substitutional Ga on one Si site 5.6 Å below the Si-terminated ZrSi₂(021) surface, b > a > c by rev-vdW-DF2 → height of Ga above the clean surface's top atoms -5.63 Å, displacement of Ga from the lattice site 0.12 Å, distance from Ga to the nearest Si 2.46 Å, distance from Ga to the nearest Zr 2.73 Å, Bader charge of Ga -0.60 e, largest displacement of a host atom 0.07 Å